First-principles data

With ωB97M-V/SMD//B3LYP-D4, we obtain for the aqueous reaction of HF with [Al(OH)3-NH2]⁻, a cluster representing AlN in base, to break the Al-N bond (3 extra explicit H2O, [etchant] = 1 M, incoming ligand coordinates to the metal first) (remark: this method missed its lab check; the change with temperature is unreliable; the metal has fewer neighbors than in many solids, so may react far more easily than its film; the metal may hold too few waters; ωB97M-V's barriers on metals are below measured ones) a free energy of activation ΔG_act (80 °C, max. rise from reactants or any prior minimum) of 12.0 kJ mol⁻¹.